At the r2SCAN+rVV10 level, orthorhombic LaLuSe$_3$(023) [Cmcm] shows a surface energy σ of 0.8 J/m2.

According to RPA, on RPBE's structures, orthorhombic Ge$_2$KNiPt(001) [F222] (sites: 1) (remark: relaxed again to a b axis 7% longer than its try's) has a RPA adsorption energy of H of 0.28 eV, an adsorption energy of CO in the random phase approximation of -0.03 eV and a RPA relative adsorption energy E$_{ad}$(H) − E$_{ad}$(CO) of 0.31 eV.